At the r²SCAN+D3 level, CsCl-type TiCo shows a m_spin(Ti) of 0.24 μ_B and a m_spin(Co) of 1.37 μ_B.

At the vdW-DF2 level, LuNiSi3 [#65] shows a heat of formation of -0.36 eV atom⁻¹.